First-principles data

| formula | system | functional | remark | result |
|---|---|---|---|---|
| interstitial H near the SiO$_2$/Si$_{0.5}$Ge$_{0.5}$(001) interface, with Si$_{0.5}$Ge$_{0.5}$ strained to match Si | 2.1 Å into the Si$_{0.5}$Ge$_{0.5}$ from interface 1, 2 Si neighbours at charge +1, 1 Si at charge -1 | HISS | one site in one model; a metastable level in HSE06; includes a wider rearrangement of the stack; its depth differs with its charge; the same calculation in HSE06 missed its lab check | transition level above valence band of Si0.5Ge0.5 (0/-1) 0.44 eV |
| a Si dangling bond (backed by one Ge, one O and one Si) near the interface of HfO2/SiO2 on Si0.5Ge0.5(001) strained to Si | 0.6 Å into the Si0.5Ge0.5 from interface 1, the upper (001) face of Si0.5Ge0.5 against SiO2 | TASK | one site in one model; one charge is only metastable; the same calculation in HSE06 failed its lab check on Si and SiC | transition level above valence band of Si0.5Ge0.5 (+1/0) -0.22 eV; transition level above valence band of Si0.5Ge0.5 (0/-1) 0.80 eV |
| a Ge vacancy near the interface of pseudomorphic Si0.5Ge0.5 on Si(001) | 0.7 Å into the Si0.5Ge0.5 from interface 1, at a site bonded to 1 Ge + 3 Si | HSE06 | one site in one model; a nearby site is lower; a lower state of another sort isn't counted; includes a wider rearrangement of the stack; this method missed its lab check | transition level above valence band of Si0.5Ge0.5 (0/-1) 0.37 eV; transition level below conduction band of Si0.5Ge0.5 (0/-1) 0.36 eV; transition level above valence band of Si (0/-1) 0.88 eV; transition level below conduction band of Si (0/-1) 0.24 eV; transition level above valence band of Si0.5Ge0.5 (-1/-2) 0.48 eV; transition level below conduction band of Si0.5Ge0.5 (-1/-2) 0.25 eV |